Within r²SCAN+U, Co₁₀Ge₃O₁₆ (space group R3̄m, #166) is found to have an elastic constant (C11) of 293 GPa, an elastic constant (C12) of 132 GPa, an elastic constant (C13) of 125 GPa, an elastic constant (C33) of 291 GPa, an elastic constant (C44) of 74.1 GPa and an elastic constant (C14) of -5.3 GPa.
Rh₄Zn₂InGa (space group P4/mmm, #123) was studied in r²SCAN, where its energy of formation equals -0.59 eV per atom.
wurtzite-derived CdGeN₂ was studied in r²SCAN, where its mean Bader basin volume (Cd) equals 16.1 Å³, its mean Bader basin volume (Ge) equals 8.8 Å³ and its mean Bader basin volume (N) equals 13.8 Å³.
Within r²SCAN, PaNbO5 (space group P2221) is found to have an electron mass (along c) of 0.75 m_e and an electron mass (along b) of 0.81 m_e.